First-principles data

Q: What does r²SCAN give for an O vacancy holding one H in amorphous Ga-Zn oxide (Ga:Zn = 1:1) (charge -1, with H bonded to Ga at 1.59 Å, Ga at 1.86 Å, and 2.41 Å from the nearest O) (remark: a learned potential made the glass; this method's wavenumbers just missed their lab check)?
A: The highest harmonic wavenumber of H is 1866 cm⁻¹ and the Bader charge of H is -0.46 e.

Task: estimate the r²SCAN result for interstitial hydrogen in amorphous indium gallium zinc oxide (In:Ga:Zn = 2:3:1) (charge state -1, H bonded to Zn (1.62 Å) and Ga (1.87 Å), closest O 2.42 Å away from H) (remark: a learned potential made the glass; this method's wavenumbers just missed their lab check).
Answer: highest harmonic wavenumber of H 1612 cm⁻¹ and Bader charge of H -0.48 e